At the HSE06 level, a neutral Ga vacancy (5-fold site) in LaRhGa6 (P4/mmm) (32-atom cell) shows a near-Fermi-level density of states (DOS, window half-width ≈ 0.4 eV) of 0.296 states/eV per atom.

At the optB88-vdW level, In incorporated on the Sn sublattice in Ni10Sn3 (P63/m, #176) (site fraction 1/6) shows a near-Fermi-level density of states (DOS, window half-width ≈ 0.4 eV) of 1.177 states/eV per atom.

According to mBEEF, orthorhombic SrCuO2 has a near-Fermi-level density of states (DOS, window half-width ≈ 0.4 eV) of 0.175 states/eV per atom.

At the LDA level, Ta substituting for W in D019 WIr3 (P63/mmc) (25% Ta) shows a near-Fermi-level density of states (DOS, window half-width ≈ 0.4 eV) of 0.523 states/eV per atom.

At the v2-sregTM level, Hf2PdH2 (I4/mmm) shows a near-Fermi-level density of states (DOS, window half-width ≈ 0.4 eV) of 0.601 states/eV per atom.

At the PBEsol level, Pt incorporated on the Co sublattice in TiCoNiZn (F-43m, #216) (site fraction 1/8) shows a near-Fermi-level density of states (DOS, window half-width ≈ 0.4 eV) of 0.771 states/eV per atom.

According to HSE06, S substituting for P in TiPt5P (P4/mmm) (1 in 4) has a near-Fermi-level density of states (DOS, window half-width ≈ 0.4 eV) of 0.437 states/eV per atom.

At the PBEsol level, Zr incorporated on the U sublattice in C15 UIr2 (site fraction 1/8) shows a near-Fermi-level density of states (DOS, window half-width ≈ 0.4 eV) of 1.659 states/eV per atom, a degree of spin polarisation around EF of 29.54 % and a largest on-site spin moment of 1.150 μB.

At the MS-PBEl level, PdRh2S4 (I41/amd, #141) shows a near-Fermi-level density of states (DOS, window half-width ≈ 0.4 eV) of 0.573 states/eV per atom.

According to PBEsol, Si substituting for Al in HfRhPtAl (I-4m2) (1 in 8) has a near-Fermi-level density of states (DOS, window half-width ≈ 0.4 eV) of 0.472 states/eV per atom.

According to r2SCAN, Ni9Ga2As (P4/mmm) has a near-Fermi-level density of states (DOS, window half-width ≈ 0.4 eV) of 0.630 states/eV per atom, a degree of spin polarisation around EF of -31.23 % and a largest on-site spin moment of 0.342 μB.

According to BLYP, Zr incorporated on the Ca sublattice in Sr2Ca6Ir (Fm-3m, #225) (site fraction 1/24) has a near-Fermi-level density of states (DOS, window half-width ≈ 0.4 eV) of 0.866 states/eV per atom.